Computed values

* the reaction RuO(C2H5)F3* + H* → RuOF3* + C2H6* on Ru(0001): harmonic transition-state theory on RPBE//rev-vdW-DF2 (remark: only an estimate, as no saddle converged) log10(k_f/s⁻¹) at 200 °C, per site at unit coverages 1.4, log10(k_f/s⁻¹) at 300 °C, per site at unit coverages 3.5, log10(k_f/s⁻¹) at 400 °C, per site at unit coverages 5.0, log₁₀(k_−1/s⁻¹), reverse step, per site with θ = 1 for each reacting adsorbate, T = 300 °C -1.0
* CH3OH(ads) → CH2OH(ads) + H(ads) on Al-terminated Al3Ti(110): harmonic transition-state theory on r²SCAN+rVV10//rev-vdW-DF2 (remark: the same calculation in rev-vdW-DF2 missed its lab check on barriers) log10 k_f(200 °C) in s⁻¹ -4.6, log10 k_f(300 °C) in s⁻¹ -1.7, log10 k_f(400 °C) in s⁻¹ 0.4, log10 γ at 300 °C, γ = reaction probability per gas-surface collision -11.3
* CH3Cl* → CH3* + Cl* on Mo(321): harmonic transition-state theory on rev-vdW-DF2 (remark: this method missed its lab check on barriers) log10 k_f(200 °C) in s⁻¹ 11.5, log10 k_f(300 °C) in s⁻¹ 11.7, log10 k_f(400 °C) in s⁻¹ 11.9, log₁₀(k_−1/s⁻¹), reverse step, per site with θ = 1 for each reacting adsorbate, T = 300 °C -12.5, log10 γ at 300 °C, γ = reaction probability per gas-surface collision 0.0
* reaction Co(iPr-dad)* → Co* + iPr-dad* on Al/Co-terminated CoAl(110), iPr-dad: 1,4-diisopropyl-1,4-diazabutadiene: harmonic transition-state theory on rev-vdW-DF2 (remark: this method missed its lab check on barriers; the program warned about an electronic state; DFT didn't follow the whole path) log10 k_f(200 °C) in s⁻¹ 2.7, log10 k_f(300 °C) in s⁻¹ 4.5, log10 k_f(400 °C) in s⁻¹ 5.8, log₁₀(k_−1/s⁻¹), reverse step, per site with θ = 1 for each reacting adsorbate, T = 300 °C 0.4
* reaction SiH4* + Cl* → SiH3* + HCl* on Ni/Si-terminated NiSi(010) (axes b < a < c): harmonic transition-state theory on optB88-vdW//rev-vdW-DF2 (remark: the same calculation in rev-vdW-DF2 missed its lab check on barriers) log10(k_f/s⁻¹) at 200 °C, per site at unit coverages 0.8, log10(k_f/s⁻¹) at 300 °C, per site at unit coverages 3.0, log10(k_f/s⁻¹) at 400 °C, per site at unit coverages 4.6
* SiH(ads) → H(ads) + Si(ads) on δ-Ni2Si(100) (Ni-terminated, cell axes b < a < c): harmonic transition-state theory on rev-vdW-DF2 (remark: this method missed its lab check on barriers) log10 k_f(200 °C) in s⁻¹ 11.4, log10 k_f(300 °C) in s⁻¹ 11.7, log10 k_f(400 °C) in s⁻¹ 12.0
* *Al(C2H5)3I + *TaI4 → *Al(C2H5)2I + *Ta(C2H5)I4 on Al-terminated Al3Ta(110): harmonic transition-state theory on RPBE//rev-vdW-DF2 log10(k_f/s⁻¹) at 200 °C, per site at unit coverages -9.0, log10(k_f/s⁻¹) at 300 °C, per site at unit coverages -5.4, log10(k_f/s⁻¹) at 400 °C, per site at unit coverages -2.9, log₁₀(k_−1/s⁻¹), reverse step, per site with θ = 1 for each reacting adsorbate, T = 300 °C 3.5
* OBO* → BO* + O* on Rh(111): harmonic transition-state theory on optB88-vdW//rev-vdW-DF2 (remark: the same calculation in rev-vdW-DF2 missed its lab check on barriers) log10 k_f(200 °C) in s⁻¹ -2.7, log10 k_f(300 °C) in s⁻¹ 0.0, log10 k_f(400 °C) in s⁻¹ 1.9, log₁₀(k_−1/s⁻¹), reverse step, per site with θ = 1 for each reacting adsorbate, T = 300 °C 4.4
* CHNH* → CH* + NH* on Si-terminated C54-TiSi2(111): harmonic transition-state theory on r²SCAN+rVV10//rev-vdW-DF2 (remark: the same calculation in rev-vdW-DF2 missed its lab check on barriers; the surface itself rearranges) log10 k_f(200 °C) in s⁻¹ 2.8, log10 k_f(300 °C) in s⁻¹ 4.6, log10 k_f(400 °C) in s⁻¹ 5.9, log₁₀(k_−1/s⁻¹), reverse step, per site with θ = 1 for each reacting adsorbate, T = 300 °C 0.2
* bond cleavage in adsorbed CH3O yielding HCHO* + H* on the Mo/Si termination of tetragonal MoSi2(110): harmonic transition-state theory on optB88-vdW//rev-vdW-DF2 (remark: the same calculation in rev-vdW-DF2 missed its lab check on barriers) log10 k_f(200 °C) in s⁻¹ 1.1, log10 k_f(300 °C) in s⁻¹ 2.9, log10 k_f(400 °C) in s⁻¹ 4.2, log₁₀(k_−1/s⁻¹), reverse step, per site with θ = 1 for each reacting adsorbate, T = 300 °C 3.4
* the reaction CH3CCH* → CH3CC* + H* on Ir(111): harmonic transition-state theory on optB88-vdW//rev-vdW-DF2 (remark: the same calculation in rev-vdW-DF2 missed its lab check on barriers) log10 k_f(200 °C) in s⁻¹ 1.0, log10 k_f(300 °C) in s⁻¹ 3.3, log10 k_f(400 °C) in s⁻¹ 4.9, log₁₀(k_−1/s⁻¹), reverse step, per site with θ = 1 for each reacting adsorbate, T = 300 °C 6.4, log10 γ at 300 °C, γ = reaction probability per gas-surface collision 0.0
* formation of CH3* and C* from CH3C* on the Si-terminated (011) facet of RhSi in the MnP structure (axis convention b < a < c): harmonic transition-state theory on RPBE//rev-vdW-DF2 log10 k_f(200 °C) in s⁻¹ -4.2, log10 k_f(300 °C) in s⁻¹ -1.1, log10 k_f(400 °C) in s⁻¹ 1.1, log₁₀(k_−1/s⁻¹), reverse step, per site with θ = 1 for each reacting adsorbate, T = 300 °C -2.1